Calculated properties

FeAl, thin film exposing the (110) face, roughly 8 Å in thickness, outermost Al sites occupied by Sn
functional: LDA
magnetic moment: 1.0 Bohr magnetons per atom